First-principles data

Crystal	Space group	System	Method	Work function Φ [eV]
LaRu2P2	I4/mmm	(101) surface, 3.8 Å film	PBE+rVV10L	4.46